First-principles data

| formula | space group | functional | result |
|---|---|---|---|
| MoFe₄Sb₄ | I4/m, no. 87 | r2SCAN | theoretical density 7.64 g/cm^3; energy above the convex hull of competing phases 92 meV per atom; E_coh 3.74 eV atom⁻¹; density of states at the Fermi energy 0.47 per eV per atom |
| LuAg₄Sc₃S₈ | Pm, no. 6 | r2SCAN | theoretical density 5.07 g/cm^3; energy above the convex hull of competing phases 15 meV per atom; E_coh 4.64 eV atom⁻¹ |
| NaLiSiB3 | P63mc | r2SCAN | theoretical density 1.80 g/cm^3; energy above the convex hull of competing phases 50 meV per atom; E_coh 4.47 eV atom⁻¹ |
| Ge₄SbTe₃ | R3̄m, no. 166 | r²SCAN+rVV10 | theoretical density 5.97 g/cm^3; E_coh 3.30 eV atom⁻¹; density of states at the Fermi energy 0.238 per eV per atom |